DFT results

With r2SCAN with spin–orbit coupling, we obtain for electrons in Ca3Si2O7 [P21/c] a S at carrier concentration 1e+18 cm⁻³ and T = 600 K of -505 μV/K, a S at carrier concentration 1e+19 cm⁻³ and T = 600 K of -309 μV/K and a S at carrier concentration 1e+20 cm⁻³ and T = 600 K of -132 μV/K.
With r²SCAN, we obtain for La₂O₂S [P6₃/mmc] (evaluated at temperature T = 600 K) a lattice thermal conductivity along the a axis of 5.4 W/m·K, a lattice thermal conductivity along [010] of 5.4 W/m·K and a κ_L,c of 3.5 W/m·K.
Calculations on RhSnS [P2₁/c] (evaluated at temperature T = 600 K) with r²SCAN yield a frequency ω at which the normalized cumulative κ_L reaches 50% of 55 cm⁻¹ and a frequency ω at which the normalized cumulative κ_L reaches 90% of 108 cm⁻¹.
Calculations on W₃MoSe₈ [P-6m2] with r2SCAN and r2SCAN+rVV10 yield an ε_∞ of 12.0, an ε_0 − ε_∞ of 0.17, a refr. index of 3.46, a double refraction of 1.310, an optical reflectivity at photon energies below E_g of 0.305 and an electronic dipole polarizability of 46.5 Å³ per formula unit.
Calculations on In₄GeSb₂Te [I-42m] (evaluated at temperature T = 600 K) with r2SCAN+rVV10 yield a grain-interior phonon thermal conductivity parallel to a at 100 nm grain size of 1.6 W/m·K, a b-axis κ_ph within one 100 nm crystallite of 1.6 W/m·K and a κ_L along c in a single 100 nm grain of 1.5 W/m·K.
With r²SCAN, we obtain for ZrRu4Al3 [P4/mmm] a room-temperature resistivity of 15 μΩ-cm.
With r²SCAN, we obtain for cubic TiS₂ (remark: has imaginary modes) a softest phonon mode frequency (negative if unstable) of -60 cm⁻¹.
With r2SCAN with spin–orbit coupling, we obtain for p-type conduction in Sb₂Te₃ [C2/m] (remark: The undoped crystal's own electrons and holes change the coefficient by 10 μV/K or more up to 10¹⁹ per cm³ at 600 K and up to 10²⁰ at 900 K, and the second set's often at heavier doping and lower temperature too. Those values, of which some even have their sign reversed, hang on the gap, and on giving electrons and holes the same relaxation time. r2SCAN usually makes a gap too narrow. HSE06 gives these bands a gap of 0.38 eV) a maximum power factor per unit relaxation time (PF/τ) for Seebeck magnitudes ≥ 100 μV/K at 300 K of 9.8 ×10¹⁰ W/(m K² s).
With r2SCAN+U, we obtain for Bi₂NiGaO₆ [R3] an average phonon frequency of the Bi atoms of 108 cm⁻¹, an average phonon frequency of the Ni atoms of 219 cm⁻¹, an average phonon frequency of the Ga atoms of 221 cm⁻¹ and an average phonon frequency of the O atoms of 382 cm⁻¹.
Calculations on Cu₂ZnSiTe₃S [Cm] with r²SCAN yield an ε_∞ of 9.95, an ε_0 − ε_∞ of 2.16, a refr. index of 3.15, a double refraction of 0.187, an optical reflectivity at photon energies below E_g of 0.269 and an electronic dipole polarizability of 34.6 Å³ per formula unit.
With r²SCAN, we obtain for YBiO3 [R3c] an average linear thermal expansion coefficient at 100 K of 3.6 ppm/K, an average linear thermal expansion coefficient at 200 K of 2.7 ppm/K, an average linear thermal expansion coefficient at 300 K of 2.1 ppm/K, an average linear thermal expansion coefficient at 400 K of 1.8 ppm/K, an average linear thermal expansion coefficient at 500 K of 1.7 ppm/K and an average linear thermal expansion coefficient at 700 K of 1.5 ppm/K.
With r2SCAN with spin–orbit coupling, we obtain for BiRuTe [P2₁/c] (remark: The undoped crystal's own electrons and holes change the coefficient by 10 μV/K or more up to 10¹⁹ per cm³ at 600 K and up to 10²⁰ at 900 K, and the second set's often at heavier doping and lower temperature too. Those values, of which some even have their sign reversed, hang on the gap, and on giving electrons and holes the same relaxation time. r2SCAN usually makes a gap too narrow. HSE06 gives these bands a gap of 0.76 eV) an equilibrium electron-hole pair density of the undoped crystal at 300 K of 1e+16 per cm³, an equilibrium electron-hole pair density of the undoped crystal at 600 K of 1.9e+18 per cm³ and an equilibrium electron-hole pair density of the undoped crystal at 900 K of 1.9e+19 per cm³.